When a Ba atom occupying a Si lattice site (BaSi) in 4H-silicon carbide (space group No. 186) (4H polytype, quasi-cubic (k) Si site, charge -2) is calculated with DFT (r2SCAN), the Ba off-site displacement Δr is 0.19 Å.